DFT results

* methylated amorphous SiO2 (a model of SiOCH), with 2.8 Si-CH3 and 1.4 OH per nm², carrying the product of O-H* + Mo(NtBu)2(NMe2)2 → O-Mo(NtBu)2(NMe2)* + HNMe2, reaction Mo(NtBu)2(NMe2)* + H2 → MoH(NtBu)2* + HNMe2, 1.45 nm² cell: r2SCAN+rVV10 (remark: not checked against measurements; one patch of a glass that a learned potential made; the reference surface relaxed to a lower form; the slab may have a lower form) activation energy from the adsorbed state 1.28 eV, transition-state energy relative to the separated reactants 1.21 eV, reaction energy from the separated reactants to the adsorbed products -0.38 eV, ΔE_r for non-interacting reactants going to non-interacting products 0.76 eV, energy cost of desorbing the volatile by-product 1.15 eV
* clean Si0.5Ge0.5(001)-(2×1) with a_in-plane = a_Si (ε = −2.0%), reaction BH3(g) → BH2* + H* (dissociative adsorption; BH2 goes to the Si atom and H to the Ge atom) at the two atoms of one dimer (bare Si and bare Ge), surface supercell of 2.36 nm²: r2SCAN+rVV10 (remark: this method missed its lab check on barriers; one random arrangement of the alloy) activation barrier relative to the adsorbed state 0.08 eV, transition-state energy relative to the separated reactants -1.73 eV, activation energy for the back reaction 0.08 eV
* amorphous Si3N4 with surface densities of 4.3 NH2 and 4.3 NH per nm², reaction Si(OH)(OtBu)3 → C12H27O4Si* + H* (by O-H scission, opening one of the surface's Si-N bonds; Si(OH)(OtBu)3 = tris(tert-butoxy)(hydroxy)silane), supercell area of 1.16 nm²: r2SCAN+rVV10 (remark: this method missed its lab check on barriers; a lower path may exist; crowded by its periodic images; its edge-sharing tetrahedra may be unusually reactive; one patch of a glass that a learned potential made; the slab has a lower form) activation energy from the adsorbed state 0.91 eV, transition-state energy relative to the separated reactants -0.53 eV
* otherwise clean InP(001)-2×4 with mixed dimers, reaction H* + H* → H2(g) (recombinative desorption) at the two atoms of one dimer (In-H and P-H), 2.77 nm² cell: rev-vdW-DF2//r2SCAN+rVV10 (remark: r2SCAN+rVV10 missed its lab check on barriers) activation energy E_a 1.29 eV, backward barrier from the adsorbed products 1.12 eV
* bare Ru(0001), reaction CHO2* + H2 → HCOOH + H* at a full inhibitor layer of HCOOH (bound by HCOOH → CHO2* + ½ H2; 7.6 per nm²), 1.57 nm² cell: RPBE//r2SCAN+rVV10 (remark: r2SCAN+rVV10 missed its lab check on layers' densities and losses) activation energy from the adsorbed state 0.76 eV, transition-state energy relative to the separated reactants 0.97 eV, reaction energy from the separated reactants to the adsorbed products 0.71 eV, ΔE_r for non-interacting reactants going to non-interacting products -0.23 eV, energy cost of desorbing the volatile by-product -0.94 eV
* strained Si(001)-2x1:Cl (−3.0% in-plane, negative for compression), reaction H(g) + Cl* → HCl(g) (abstraction by a radical) at a surface Si atom, surface supercell of 2.22 nm²: RPBE//r2SCAN+rVV10 (remark: r2SCAN+rVV10 missed its lab check on barriers) activation barrier relative to the adsorbed state 0.21 eV, transition-state energy relative to the separated reactants 0.25 eV, backward barrier from the adsorbed products 0.97 eV, overall energy barrier including desorption (largest rise from any state to a later one) 0.25 eV
* bare Si(001)-(2×1) surface, biaxial strain −3.0%, reaction In (adatom) + Si (top layer) → In (top layer) + Si (adatom) (an adatom's exchange into the top layer), surface supercell of 2.22 nm²: rev-vdW-DF2//r2SCAN+rVV10 (remark: not checked against measurements) activation energy E_a 1.48 eV, activation energy for the back reaction 0.41 eV, overall reaction barrier, maximum energy rise from any state to a subsequent state 1.52 eV
* a-Al2O3 with an OH site density of 7.2 sites/nm², reaction AsH3 → AsH2* + H*, supercell area of 1.11 nm²: rev-vdW-DF2//r2SCAN+rVV10 (remark: r2SCAN+rVV10 missed its lab check on barriers; one patch of a glass that a learned potential made; the slab has a lower form) activation energy from the adsorbed state 1.88 eV, transition-state energy relative to the separated reactants 1.53 eV
* clean Ge(100)-p(2×2) with buckled dimers, reaction PCl3 → PCl2* + Cl*, supercell area of 1.28 nm²: HSE06-D3(BJ)//r2SCAN+rVV10 (remark: r2SCAN+rVV10 missed its lab check on barriers; a lower path may exist) activation energy from the adsorbed state 0.42 eV, transition-state energy relative to the separated reactants -0.67 eV
* borophosphosilicate glass (Si28B6P4O75, B:P:Si = 3:2:14), reaction Si-O + H2O → Si-OH + H-O of one molecule with one Si-O bond, for one representative 1.61 Å Si–O bond, attacked Si coordinated by 4 O, leaving O by 2 Si, Si–O–Si angle 144°: r2SCAN+rVV10 (remark: barely checked against measurements; the glass is a bond-switching model; other bonds change too; probably about 0.2 eV too low, to judge by coupled cluster on molecules; includes the molecule's move from another atom, where it may react more easily) E_a (from the molecule's lowest state next to the bond) 2.08 eV
* amorphous Ta2O5 with 4.7 OH per nm², reaction C3H9OSi* + H2 → C3H10OSi + H* at a full inhibitor layer of (dimethylamino)trimethylsilane (bound by SiMe3(NMe2) + H* → SiC3H9* + C2H7N; 3.9 per nm²), 1.27 nm² cell: optB88-vdW//r2SCAN+rVV10 (remark: r2SCAN+rVV10 missed its lab check on layers' densities and losses; one patch of a glass that a learned potential made; the slab has a lower form) activation energy from the adsorbed state 1.72 eV, transition-state energy relative to the separated reactants 1.62 eV, reaction energy from the separated reactants to the adsorbed products 1.59 eV, ΔE_r for non-interacting reactants going to non-interacting products 2.25 eV, ΔE, separated reactants → separated products, annealed surface 1.73 eV, energy cost of desorbing the volatile by-product 0.66 eV
* adsorbate-free Si(001)-(2×1), reaction SiH4(g) → SiH3* + H* (dissociative adsorption; SiH3 goes to the As atom and H to the Si atom) at the two atoms of one dimer (bare Si and bare As), surface supercell of 2.36 nm²: r2SCAN+rVV10 (remark: this method missed its lab check on barriers) activation barrier relative to the adsorbed state 0.35 eV, transition-state energy relative to the separated reactants 0.29 eV, activation energy for the back reaction 1.55 eV, overall reaction barrier, maximum energy rise from any state to a subsequent state 0.35 eV
* otherwise H-covered (000-1) surface of 4H-SiC, reaction C2H2(g) → C2H2* (addition to dangling bonds; one C atom bonds to the bare site) at a bare C atom, with an H-terminated C neighbour, 0.98 nm² supercell: RPBE//r2SCAN+rVV10 (remark: r2SCAN+rVV10 missed its lab check on barriers) activation barrier relative to the adsorbed state 0.42 eV, transition-state energy relative to the separated reactants 0.43 eV, activation energy for the back reaction 1.13 eV
* Mo(110) with 5.4 Cl per nm² on its terrace, etch step *MoOCl3 + *Cl → MoOCl4(g) (the Mo is an adatom, and takes Cl from the terrace), 1.12 nm² cell: RPBE//r2SCAN+rVV10 (remark: not checked against measurements; the saddle may be that of another motion) energy barrier 0.65 eV, backward barrier from the adsorbed product state -0.03 eV, overall barrier including desorption (largest rise from any state to a later one) 2.96 eV
* clean (100) surface of TiN, reaction SiMe3(NHSiMe3) → SiMe3* + NHSiMe3* (SiMe3(NHSiMe3) = hexamethyldisilazane), supercell area of 1.16 nm²: rev-vdW-DF2//r2SCAN+rVV10 (remark: r2SCAN+rVV10 missed its lab check on barriers; crowded by its periodic images) activation energy from the adsorbed state 1.39 eV, transition-state energy relative to the separated reactants 0.62 eV
* hydroxylated m-ZrO2(-111) with 4.5 bridging OH/nm², reaction Ru(EtCp)(NC4H4) → Ru(NC4H4)* + EtCp* (Ru(EtCp)(NC4H4) = (ethylcyclopentadienyl)(pyrrolyl)ruthenium), supercell area of 1.33 nm²: r2SCAN+rVV10 (remark: this method missed its lab check on barriers) activation energy from the adsorbed state 3.02 eV, transition-state energy relative to the separated reactants 1.35 eV
* GaAs(110), with one OH on each top Ga and one H on each top As, etch step *Ga + *OH + HF(g) → *Ga-F + H2O(g) (HF turning OH into H2O), cell area 1.35 nm²: ωB97M-V//r2SCAN+rVV10 (remark: not checked against measurements; the surface is metastable, as it has a lower form) activation barrier relative to the adsorbed state 0.35 eV, transition-state energy relative to the separated reactants -0.45 eV, backward barrier from the adsorbed product state 0.43 eV, overall barrier including desorption (largest rise from any state to a later one) 0.50 eV
* a-TiO2 with an OH site density of 4.1 sites/nm², reaction EtOH → OEt* + H* (by O-H scission; EtOH = ethanol), supercell area of 1.46 nm²: r2SCAN+rVV10 (remark: this method missed its lab check on barriers; one patch of a glass that a learned potential made; the saddle may be that of another motion) activation energy from the adsorbed state 0.64 eV, transition-state energy relative to the separated reactants -0.60 eV
* a-HfO2 with an OH site density of 6.7 sites/nm², reaction FC6H4NH2 → FC6H4NH2* (which only swaps a proton with the surface), supercell area of 1.19 nm²: rev-vdW-DF2//r2SCAN+rVV10 (remark: r2SCAN+rVV10 missed its lab check on barriers; a lower path may exist; one patch of a glass that a learned potential made; the saddle may be that of another motion; the step only swaps a proton, and leaves the molecule whole) activation energy from the adsorbed state 1.16 eV, transition-state energy relative to the separated reactants -0.03 eV
* hydroxylated tetragonal SrTiO3(001), SrO-ended, with 3.3 OH that bridge two Sr and 3.3 lattice OH per nm², etch step *Sr + *OH + HF(g) + NH3(g) → *Sr-F + H2O(g) + NH3(g) (HF turning OH into H2O, with NH3 as the proton's relay, with its F going to Sr), cell area 1.21 nm²: ωB97M-V//r2SCAN+rVV10 (remark: not checked against measurements; a barrierless path may exist; a higher saddle may lie on the way; the saddle covers only a later part of the step; the saddle may be that of another motion; the surface is metastable, as it has a lower form) energy barrier from the start of the reaction path 0.02 eV, transition-state energy relative to the separated reactants -1.43 eV, overall barrier including desorption (largest rise from any state to a later one) 1.27 eV